HgCd₂Se₃ (space group Cc, no. 9)
functional: HSE06 with spin–orbit coupling
Seebeck coefficient S of the undoped material at 600 K: -526 μV/K
Seebeck coefficient S of the undoped material at 900 K: -344 μV/K

betaII-lithium zinc orthosilicate, at T = 600 K
functional: r2SCAN
force from third-order IFCs as % of that from second-order IFCs at classical thermal displacements: 23
percentage contribution of four-phonon processes to the scattering of heat-carrying phonons: 8
percentage of κ_lat carried by phonon coherences: 8